Calculated properties

When Y3Ga2AlN6 [Cm] is calculated with PBE, the atomic volume is 14.7 Å³ per atom. We ran PET-OMAD-S (machine-learned potential) on SnSiO4 [P2_1/c, #14] ((001) biaxial strain, ε = -2.4%) and found that its atomic volume is 9.5 Å³ per atom.